## chalcopyrite CuAlS₂
AMSET without the carriers' screening of phonons (r²SCAN's bands fitted to HSE06's, with spin-orbit coupling) results
AMSET electron drift mobility at T = 300 K: 310 cm² V⁻¹ s⁻¹
maximum n-type power factor at 300 K (AMSET): 9.7 μW/(cm K²)
Seebeck coefficient calculated with AMSET at 300 K and an electron concentration of 10¹⁹ cm⁻³: -214 μV K⁻¹
peak dimensionless figure of merit for electron carriers at 300 K with an assumed phonon thermal conductivity κph: 0.21
electron mobility μe at 300 K along the second-highest-mobility axis (AMSET): 345 cm² V⁻¹ s⁻¹
intrinsic electron–polar-phonon scattering rate at 300 K: 14.3 per ps